DFT results

Q: What does revTPSS give for Pb3B3O10N (space group Pnma)?
A: The formation energy from the elements is -1.57 eV per atom.